Computed values

Calculations on FrBa₂Zn₂F₉ (R3m) with DFT-r2SCAN yield a valence-band separation Ev1 − Ev2 of 0.00 eV.

With r2SCAN+rVV10, we obtain for CsNa₂LiCl₄ (Cmcm) a valence-band separation Ev1 − Ev2 of 0.01 eV.